Computed values

Q: What does SevenNet-0 (machine-learned potential) give for SrSi2 (P4132) (+0.75% (001) biaxial strain)?
A: The lowest Γ-point phonon frequency excluding acoustic modes (imaginary reported as negative) is 36.40 cm-1.

Task: estimate the DFT-PBEsol result for purple plague (AuAl2) (Fm-3m).
Answer: lowest Γ-point phonon frequency excluding acoustic modes (imaginary reported as negative) 230.3 cm-1